First-principles data

At the r2SCAN with semicore states level, an O atom (bonded to 2 Ga and 1 Zn at 1.86 to 1.92 Å) in amorphous InGaZnO₄ quenched at 270 K/ps (pristine, quenched model 6) (remark: such values missed their lab check; a learned potential made the glass) shows a ¹⁷O quadrupolar coupling constant C_Q of 4.47 MHz.